First-principles data

Calculations on W(NtBu)2(NMe2)2 adsorbed on bare rutile SnO2(110) (0.58 intact molecules per nm²) with r2SCAN+rVV10 (remark: partly dissociated, with a bond stretched by over 18%; the gap nearly closes, so it's sensitive to the cell and method) yield a shortest bond length between an N atom of the adsorbate and an Sn atom of the surface of 2.25 Å, a shortest bond length between an W atom of the adsorbate and an O atom of the surface of 2.05 Å, a largest change in tungsten-nitrogen bond length on adsorption of 0.359 Å, a largest change in carbon-nitrogen bond length on adsorption of 0.042 Å and a largest change in carbon-hydrogen bond length on adsorption of 0.035 Å.